Simulation summary

Task: estimate the rev-vdW-DF2 result for MoCl2 adsorbed on Si-terminated tetragonal MoSi2(112).
Answer: shortest Mo–Si bond length between adsorbate and surface 2.48 angstrom, d$_{min}$(Mo_ads-Mo_surf) 3.21 angstrom, shortest Cl–Si bond length between adsorbate and surface 2.27 angstrom and Mo–Cl bond distance in the adsorbate 2.58 angstrom